First-principles data

r2SCAN ΔSCF on r2SCAN+rVV10 geometries gives a surface Hf atom (bonded to 6 O, and to O of the adsorbate; 3.0 Å below the adsorbate-free surface's top heavy atom) beside intact adsorbed SiMe3(OH) on amorphous HfO2 bearing 6.7 OH groups per square nanometer (coverage = 0.84/nm2) (remark: its lab check passed, but had no case like this; one small patch, and a learned potential made the glass; less sure for a transition metal in a compound) a core-level Hf 4f7/2 binding-energy shift (relative to the substrate's own line) of 0.45 eV, an initial-state part of the Hf 4f7/2 shift (relative to the substrate's own line) of 0.31 eV and a final-state (screening) part of the Hf 4f7/2 shift (relative to the substrate's own line) of 0.14 eV.